Within TASK, ordered Zn0.5Cd0.5Se0.25Te0.75 (Amm2) is found to have a theoretical band gap of 1.7 eV.
YAlO3 (R-3c) (+1.2% biaxial strain in the (0001) plane) was studied in MGGAC, where its theoretical band gap equals 5.9 eV.
ordered ZrPtSn0.5Si0.5 (R3m) (keeping the Zr2Pt2GeSi lattice) was studied in DFT-HSE06, where its theoretical band gap equals 1.6 eV.
ordered Sc0.25In0.5Al0.25N (R-3m) was studied in HSE12, where its theoretical band gap equals 3.3 eV.
rubidium tetrafluorozincate (Rb2ZnF4) (I4/mmm) (keeping the Rb2CdF4 lattice) was studied in DFT-r2SCAN (remark: doubtful: two programs disagree under PBEsol), where its theoretical band gap equals 4.8 eV.
Within DFT-HSE06, BeHg2Te3 (P3m1) is found to have a theoretical band gap of 0.7 eV.
ordered AlTe0.5Se0.5 (P-6m2) was studied in HSE06+D3, where its theoretical band gap equals 1.7 eV.
Within DFT-HSE06, SrAlGaB2O7 (R3) is found to have a theoretical band gap of 6.1 eV.
tin(IV) oxide (SnO2) (P3_221) was studied in r2SCAN+D3(BJ)-ATM, where its theoretical band gap equals 2.3 eV. In experiments on SnO2 (P42/mnm), the band gap is 3.6 eV (n-type).
Ba2LiO3 (Immm) was studied in DFT-HSE06, where its theoretical band gap equals 0.0 eV.
Within DFT-r2SCAN, B4P3Sb (P3m1) is found to have a theoretical band gap of 0.2 eV.
VSn3 (I4/mmm) was studied in HISS, where its theoretical band gap equals 0.0 eV.
hexagonal lanthanum sesquioxide (+1.5% strain applied along the [1-100] axis) was studied in DFT-HSE06, where its theoretical band gap equals 5.2 eV. Experimentally, unstrained La2O3 (P-3m1) has a band gap of 5.9 eV.
Zn2ScGa3O8 (R-3m) was studied in M06-SX, where its theoretical band gap equals 4.8 eV.
Within DD-r2SCANH, LN-type zinc tin trioxide (+3% strain applied along the [1-100] axis) is found to have a theoretical band gap of 4.0 eV. Experimentally, unstrained ZnSnO3 (R3c) has a band gap of 3.4 eV.
Within DFT-PBEsol, KSrRhF6 (P312) is found to have a theoretical band gap of 2.0 eV.